Calculated properties

Crystal & System & Method & Remark & Result \\
\hline
reaction [Au(CH$_3$N$_5$)(OH)(H$_2$O)$_2$]²⁺ + CH$_2$N$_5$⁻ ⇌ [Au(CH$_3$N$_5$)$_2$(OH)$_2$]⁺ + H$_2$O in aqueous solution & ligand, in any protonation state: 5-aminotetrazolate & DLPNO-CCSD(T)/CBS//B3LYP-D4 plus ωB97M-V/SMD solvation with no outer waters & the same calculation in ωB97M-V/SMD missed its lab check; the method's mean absolute error on like measurements is 9.5 log units & base-10 logarithm of the binding constant K at 25 °C 24.8 \\
substitution of H$_2$O in [HfCl$_2$(H$_2$O)$_5$]²⁺ by Cl⁻ to give [HfCl$_3$(H$_2$O)$_4$]⁺ in water & - & PBE0-D3(BJ)/SMD//B3LYP-D4 with 12 explicit outer waters & the same calculation in ωB97M-V/SMD missed its lab check; the method's mean absolute error on like measurements is 3.3 log units & base-10 logarithm of the binding constant K at 25 °C -2.8 \\
reaction [Ba(H$_2$O)$_9$]²⁺ + NO$_3$⁻ ⇌ [Ba(NO$_3$)(H$_2$O)$_8$]⁺ + H$_2$O in aqueous solution & ligand, in any protonation state: nitrate & r2SCAN-D4/SMD//B3LYP-D4 with no outer waters & the same calculation in ωB97M-V/SMD missed its lab check; the method's mean absolute error on like measurements is 10.1 log units & base-10 logarithm of the binding constant K at 25 °C 1.4 \\
reaction [Cr(C$_2$H$_3$O$_2$)(H$_2$O)$_5$]²⁺ + C$_2$H$_3$O$_2$⁻ ⇌ [Cr(C$_2$H$_3$O$_2$)$_2$(H$_2$O)$_4$]⁺ + H$_2$O in aqueous solution & ligand, in any protonation state: acetate & ωB97M-V/SMD//B3LYP-D4 with 12 explicit outer waters & this method missed its lab check; the method's mean absolute error on like measurements is 2.5 log units & base-10 logarithm of the binding constant K at 25 °C 3.5; standard reaction free energy ΔG° at 25 °C -19.8 kJ mol⁻¹ \\
reaction [V(H$_2$O)$_6$]³⁺ + HPO$_4$²⁻ ⇌ [V(H$_2$PO$_4$)(OH)(H$_2$O)$_4$]⁺ + H$_2$O in aqueous solution & ligand, in any protonation state: phosphate & ωB97M-V/C-PCM//B3LYP-D4 with no outer waters & the same calculation in ωB97M-V/SMD missed its lab check & base-10 logarithm of the binding constant K at 25 °C 44.3 \\
aqueous equilibrium [Ga(C6H4O2)2(H2O)]⁻ + C6H4O2²⁻ ⇌ [Ga(C6H4O2)3]³⁻ + H2O & ligand, in any protonation state: catecholate & ωB97M-V/C-PCM//B3LYP-D4 with no outer waters & the same calculation in ωB97M-V/SMD missed its lab check & base-10 logarithm of the binding constant K at 25 °C 24.2 \\
aqueous I⁻ association ([CuI(H$_2$O)$_3$] + I⁻ = [CuI$_2$(H$_2$O)]⁻ + 2 H$_2$O) & - & PBE0-D3(BJ)/SMD//B3LYP-D4 with no outer waters & the same calculation in ωB97M-V/SMD missed its lab check; the method's mean absolute error on like measurements is 10.0 log units & base-10 logarithm of the binding constant K at 25 °C 9.4 \\
aqueous-phase complex formation equilibrium [Fe(H$_2$O)$_6$]³⁺ + C$_5$H$_{10}$NO$_2$S⁻ ⇄ [Fe(C$_5$H$_{11}$NO$_2$S)(OH)(H$_2$O)$_4$]²⁺ + H$_2$O & ligand, in any protonation state: L-methioninate & r2SCAN-D4/SMD//B3LYP-D4 with no outer waters & the same calculation in ωB97M-V/SMD missed its lab check; the method's mean absolute error on like measurements is 10.1 log units & base-10 logarithm of the binding constant K at 25 °C 26.0 \\
the aqueous equilibrium [Au(C3H4N2)(H2O)3]³⁺ + C3H4N2 ⇌ [Au(C3H4N2)2(H2O)2]³⁺ + H2O & ligand, in any protonation state: imidazole & DLPNO-CCSD(T)/CBS//B3LYP-D4 plus ωB97M-V/SMD solvation with no outer waters & the same calculation in ωB97M-V/SMD missed its lab check; the method's mean absolute error on like measurements is 9.5 log units & base-10 logarithm of the binding constant K at 25 °C 21.6 \\
aqueous-phase complex formation equilibrium [V(H$_2$O)$_6$]³⁺ + H$_2$PO$_4$⁻ ⇄ [V(H$_2$PO$_4$)(H$_2$O)$_5$]²⁺ + H$_2$O & ligand, in any protonation state: phosphate & PBE0-D3(BJ)/SMD//B3LYP-D4 with 12 explicit outer waters & the same calculation in ωB97M-V/SMD missed its lab check; the method's mean absolute error on like measurements is 3.3 log units & base-10 logarithm of the binding constant K at 25 °C 1.2 \\
aqueous-phase ligand substitution step [Ba(H$_2$O)$_9$]²⁺ + NH$_3$ ⇄ [Ba(NH$_3$)(H$_2$O)$_8$]²⁺ + H$_2$O & - & PBE0-D3(BJ)/SMD//B3LYP-D4 with 12 explicit outer waters & the same calculation in ωB97M-V/SMD missed its lab check; the method's mean absolute error on like measurements is 3.3 log units & base-10 logarithm of the binding constant K at 25 °C 2.5 \\
the aqueous equilibrium [VO(H2O)5]²⁺ + C4H4O6²⁻ ⇌ [VO(C4H4O6)(H2O)3] + 2 H2O & ligand, in any protonation state: L-tartrate & r2SCAN-D4/SMD//B3LYP-D4 with no outer waters & the same calculation in ωB97M-V/SMD missed its lab check; the method's mean absolute error on like measurements is 10.1 log units & base-10 logarithm of the binding constant K at 25 °C 17.4 \\